Computed values

Task: estimate the transition-state theory on HSE06-D3(BJ)//r2SCAN+rVV10 result for the reaction RuO4 → RuO4* (in which the surface's Si-N bond parts) at a full inhibitor layer of acetylacetone (enol) (bound by Hacac + NH2* → C5H7O2* + NH3; 3.4 per nm²), less one molecule per cell, on amorphous Si3N4 with 4.3 NH2 and 4.3 NH per nm² (1.16 nm² cell, gas at 10 Pa) (remark: not checked against measurements; from a constrained structure, not a true saddle; its edge-sharing tetrahedra may be unusually reactive; one patch of a glass that a learned potential made; other bonds change too; the slab has a lower form; with estimated vibrations).
Answer: log10 of the rate constant of the reaction from the adsorbed state in s⁻¹ (250 °C) -18.4

Task: estimate the transition-state theory on HSE06-D3(BJ)//r2SCAN+rVV10 result for the reaction [C6H4N3]* + Mo(CO)6 → [C6H4N3]Mo(CO)5* + CO at a full inhibitor layer of benzotriazole (bound by benzotriazole + OH* → C6H4N3* + H2O; 2.1 per nm²), less one molecule per cell, on amorphous SiO2 with 4.1 OH/nm² (supercell area 1.45 nm², p_gas = 10 Pa) (remark: not checked against measurements; from a constrained structure, not a true saddle; one patch of a glass that a learned potential made; the reference layer relaxed to a lower form; the slab has a lower form; with estimated vibrations).
Answer: log10 of the rate constant of the reaction from the adsorbed state in s⁻¹ (250 °C) -1.6